{"formula": "hydroxylated anatase TiO₂(001) at a terminal OH coverage of 4.7 nm⁻²", "case": "surface Ti atom (bonded to 6 O; 1.5 Å below the adsorbate-free surface's top heavy atom) beside intact adsorbed EtCOOH, coverage 0.78 × 10¹⁴ cm⁻²", "xc": "PBEsol ΔSCF on r2SCAN+rVV10 geometries", "remark": "the real surface's full reconstruction is left out; its calibration, in a metal, may not carry over; less sure for a transition metal in a compound", "Ti 2p3/2 BE (vs. E_vac of the adsorbate-free surface, one-point calibration to experiment) [eV]": 462.65}